Calculated properties

Q: What does r2SCAN+rVV10 give for HfCl4 adsorbed on a full inhibitor layer of HCOOH (bound by HCOOH → CHO2* + ½ H2; 6.7 per nm²) on bare Cu(111) slab (simulation cell cross-section 1.48 nm²) (remark: the inhibitors move aside, over an unknown barrier)?
A: The shortest distance from the molecule's Cl to the surface's Cu is 2.34 angstrom, the d_min(Hf_molecule–O_inhibitor) is 2.12 angstrom, the precursor Hf height relative to the top of the undisturbed layer (highest heavy atom) is 1.7 angstrom and the net charge of the adsorbed molecule by Bader charge analysis is 0.01 e.